Calculated properties

According to r2SCAN, RbSrTiNbO6 (Pm) has a formation enthalpy of -3.1 eV per atom.
At the r2SCAN+rVV10 level, ytterbium oxychloride (Pmmn) shows a formation enthalpy of -3.1 eV per atom. In experiments on YbOCl (R-3m), the formation enthalpy is -229.9 kcal/mol, or -3.323 eV/atom (298.15 K).
According to PBEsol, CuZnGa4S8 (P1) has a formation enthalpy of -0.6 eV per atom.
At the PBE level, BaCu2O4 (I41/a) shows a formation enthalpy of -1.2 eV per atom.
At the r2SCAN level, PtRhF6 (P-1) shows a formation enthalpy of -1.5 eV per atom.
According to r2SCAN, BaReO3 (C2/m) has a formation enthalpy of -2.4 eV per atom.
According to r2SCAN, Nb6AuCd (R-3m) (nonmagnetic calculation) has a formation enthalpy of 0.0 eV per atom.
According to r2SCAN, LiCrTaO6 (P-421m) has a formation enthalpy of -2.3 eV per atom.
At the r2SCAN+rVV10 level, Li2(HF)2(HF2)2·H2O (C2) shows a formation enthalpy of -1.9 eV per atom.
According to r2SCAN, GdAg4In (F-43m) has a formation enthalpy of -0.2 eV per atom.
At the PBE level, gadolinium disulfide (P21/c) shows a formation enthalpy of -1.8 eV per atom.
At the r2SCAN level, rhombohedral perovskite lanthanum gallate shows a formation enthalpy of -3.0 eV per atom.
At the PBE level, CaEuTe2 (Pnma) shows a formation enthalpy of -1.6 eV per atom.
According to r2SCAN+rVV10, LiBa3Ru (P63/mmc) has a formation enthalpy of 0.2 eV per atom.
According to optB86b-vdW, SbCNCl6 (I4) has a formation enthalpy of -0.4 eV per atom.
At the r2SCAN level, BaTaN2 (P4/nmm) shows a formation enthalpy of -1.2 eV per atom.
According to r2SCAN, InAl3Te6 (P1) has a formation enthalpy of -0.5 eV per atom.
According to r2SCAN, RbLiMoO4 (P63) has a formation enthalpy of -2.3 eV per atom.
According to r2SCAN, NaNiGe (I-42m) has a formation enthalpy of -0.1 eV per atom.
At the r2SCAN level, LaCu3Zn2 (P6/mmm) shows a formation enthalpy of -0.2 eV per atom.
At the r2SCAN+rVV10 level, RbNb3S6 (P-62m) shows a formation enthalpy of -1.4 eV per atom.
At the r2SCAN+rVV10 level, LiSiN (P63mc) shows a formation enthalpy of -0.7 eV per atom.
According to r2SCAN, LiCuMgF6 (P-31c) has a formation enthalpy of -2.7 eV per atom.
According to r2SCAN+U, LiMn3O2(BO3) (Ama2) has a formation enthalpy of -2.2 eV per atom.
According to r2SCAN, Ir5Zn6 (R-3m) has a formation enthalpy of -0.2 eV per atom.
According to r2SCAN, NbBC (Cmcm) has a formation enthalpy of -0.4 eV per atom.
At the r2SCAN+U level, Cs3NiO2(O2)2 (C2/m) shows a formation enthalpy of -1.1 eV per atom.
At the r2SCAN+rVV10 level, Sc4P3 (R-3m) shows a formation enthalpy of -1.4 eV per atom.
According to r2SCAN, SrMnCmO4 (I4mm) has a formation enthalpy of -2.9 eV per atom.
At the r2SCAN0 level, TlSrScF6 (F-43m) shows a formation enthalpy of -3.8 eV per atom.
According to PBE, Li7Sc2Zn3 (P4/mmm) has a formation enthalpy of -0.1 eV per atom.
At the r2SCAN+rVV10 level, Be6AsP3 (P42/nmc) shows a formation enthalpy of -0.3 eV per atom.